HSE gives N on O's site next to Sn on In's site in bixbyite In2O3 (Ia-3) (charge +1, spin 1/2, on the In site with 6 O at a mean 2.18 Å, about C1 symmetry, nucleus: N with 1 Sn at 2.12 Å and 3 In at 2.17 to 2.51 Å, part of the defect and with the most spin) a PAW-sphere p spin population of the atom of 0.527 electrons.

HSE06 on r2SCAN geometries gives an O atom (bonded to 4 In; to 3 In without the defect; 3.70 Å from the defect) at interstitial H (charge -1; as H on metal; nearest metals In at 1.8 Å, In at 2.1 Å, In at 2.3 Å, In at 2.8 Å and In at 3.5 Å) in amorphous InGaO_x (In/Ga = 3/1) (remark: such values missed their lab check; a learned potential made the glass; usually not the lowest form at this charge) an electric quadrupole coupling constant C_Q of the O-17 nucleus of -2.86 MHz.

HSE06 at r2SCAN's lattice gives P on the Si site adjacent to S on the C site in 4H-SiC (4H polytype, charge +1, Cs symmetry, local vibrational mode: the highest of 3, mostly of atoms other than the defect's P, in a phonon gap) (remark: its lab check passed, but had no case like this) a harmonic vibrational frequency of 696 cm^-1.

PBEsol ΔSCF on r2SCAN+rVV10 geometries predicts that a surface Zn atom (bonded to 3 F and O, and to Cl of the adsorbate; 1.4 Å below the adsorbate-free surface's top heavy atom) beside reacted SiH2Cl2 (split into ClFH2Si (with F from the slab, with no bond to the surface) and Cl (on Zn)) on fluorinated wurtzite ZnO(10-10), with 11.9 F per nm² (coverage 0.75 per nm²) (remark: its lab check passed, but had no case like this; the surface is metastable, as it has a lower form; its calibration, in a metal, may not carry over; other products may be lower) has a binding energy E_b of the zinc 2p3/2 level with respect to the vacuum level of the surface without adsorbates (calibrated to one measured line) of 1028.47 eV.

r2SCAN+rVV10 predicts that a loss peak (mostly the N-H stretch of weakly hydrogen-bonded NH bonded to three Al) in the infrared difference spectrum (after less before, reacting groups only, field normal to the surface, 20 cm-1 line width) of the step O-H* + HfCl4 → O-HfCl3* + HCl on (101̄0) surface of AlN with one OH group bonded to each outermost aluminum and one hydrogen atom to each outermost nitrogen (supercell cross-section 0.9 nm²) (remark: not checked against measurements; the product may have lower forms) has an integrated IR intensity of a single line as high as the loss peak, per cell of 16 km/mol.

r2SCAN+rVV10 gives initially bare Pd(111), after adsorbing 5.1 Cl per nm² (0.79 nm² cell) (remark: from a provisional projection; its electronic state is in doubt; r2SCAN+rVV10's magnetism here may be an artefact) a back-bond strength as mean ICOHP before modification, Pd–Pd bonds that stay intact at surface Pd bonding to 1 added Cl of -0.91 eV and a bond-averaged ICOHP for intact back bonds from surface Pd with 1 added Cl to neighboring Pd, after modification of -0.84 eV.

r2SCAN on HSE06 geometries gives Ca on the Zr site adjacent to interstitial H in monoclinic ZrO₂ (P2₁/c, No. 14) (charge 0, spin 1/2, about C1 symmetry, nucleus: Zr with 7 O at 2.07 to 2.23 Å, 3.56 Å from the atom with the most spin, mean of 2 alike) (remark: this charge is never the stable one; the isotropic part is numerically unsure by about 3 MHz; the isotropic part lacks core polarization; in a test radical the isotropic part was over 25% off the all-electron value) a ⁹¹Zr isotropic hyperfine coupling constant of 4.37 MHz.

HISS gives Al₂SiO₅/GaN(0001) interface with a nearby oxygen vacancy (interface 1, GaN (0001) (Ga face)/amorphous Al₂SiO₅, d = 2.6 Å into the Al₂SiO₅, site bonded to 2 Si atoms, Fermi level at the VBM of GaN, against O₂ molecules) (remark: one site in one model; not converged with the cell's size; not checked against measurements) a ΔH_f (q = +1) of 3.25 eV.

r²SCAN predicts that interstitial oxygen near the interface between amorphous HfO₂ and the underlying amorphous InGaZn₄O₇ (on the a-InGaZn₄O₇ side, 1.0 Å from interface 2, bonds: 2 O at charge +2, 2 Hf and 1 Zn at charge -2) (remark: one site in one model; a metastable level in HSE06; the glass itself may hold the carrier; the same calculation in HSE06 missed its lab check) has a +2/+1 CTL referenced to the VBM of amorphous InGaZn₄O₇ of 0.44 eV.

r²SCAN predicts that a Zn atom (bonded to 4 O; 2.87 Å from the defect) at interstitial H (charge +1; as a hydroxyl; nearest metals Ga at 2.4 Å, Zn at 2.4 Å, Zn at 2.5 Å, Zn at 2.9 Å and Zn at 3.0 Å) in amorphous GaZnO_x (Ga/Zn = 1/2) (remark: such values missed their lab check; a learned potential made the glass; includes a lasting rearrangement of the glass) has a C_Q(⁶⁷Zn) of 16.7 MHz and a quadrupolar asymmetry parameter η_Q of 0.76.

HSE gives substitutional Sn adjacent to substitutional Te in Si (most favourable atomic arrangement for each defect charge) (remark: a charge isn't stable at this strain) a (+1/0) transition level above the valence band maximum under +2% biaxial (001) in-plane strain, for the lowest-energy orientation of 0.839 eV.

r²SCAN gives Cl bound to the C vacancy in hexagonal V₂AlC (P6₃/mmc, No. 194) (Cl coordinated by 6 V) a d_min(Cl-V) of 2.17 angstrom and a Cl–vacancy distance (vacancy on the nearest ideal C site) of 0.00 angstrom.